DFT results

At the PBEsol+DMFT level, V3MoSi2 (Fmm2) (on the lattice of Ta3MoSi2) shows a largest lasting moment of a d shell in the paramagnet of 0.546 μB, a largest instantaneous moment of a d shell of 2.047 μB and a mass enhancement of the quasiparticles of 1.460. According to DFT-PBEsol, Al2H5F (C2) has a bulk modulus of 33 GPa. At the DFT-PBEsol level, Zr3CN2 (P-3m1) shows a volume of 12 Å³/atom. At the DFT-HSE06 level, Sn5PbS2Se2Te2 (Amm2) (remark: doubtful: the cell and its end members may not have kept one structure) shows an energy of mixing from Pb3SSeTe and Sn3SSeTe in the I4mm structure of -4.283 meV/atom.